{"formula": "Na4H3F", "sg": "P4/mmm", "case": "(110) surface, 9.6 Å film", "xc": "HSE06@PBE", "calculated band gap [eV]": 4.3}
{"formula": "ZrSiC2", "sg": "P3m1", "xc": "PBEsol", "calculated band gap [eV]": 1.0}
{"formula": "TiSiC2 (11-20) surface", "sg": "P63mc", "case": "8.0 Å thin film", "xc": "PBEsol", "calculated band gap [eV]": 0.9}
{"formula": "SiS2", "sg": "P21/c", "case": "two-dimensional crystal, 1L", "xc": "r²SCAN+rVV10", "calculated band gap [eV]": 3.8}
{"formula": "MgV2O6", "sg": "C2/m", "case": "(110) surface, 6.5 Å film", "xc": "PBEsol", "calculated band gap [eV]": 2.6}
{"formula": "tetragonal scheelite VBiO4 (001) surface", "case": "11.6 Å thin film", "xc": "r2SCAN", "calculated band gap [eV]": 2.3}
{"formula": "InAlAsSb", "sg": "P3m1", "case": "(11-20) surface, 6.5 Å film", "xc": "HSE06", "calculated band gap [eV]": 1.2}
{"formula": "willemite-II Si3N4", "measured": "Si3N4 (amorphous): band gap = 5.0 eV (298 K)", "xc": "r²SCAN+D3(BJ)", "calculated band gap [eV]": 4.7}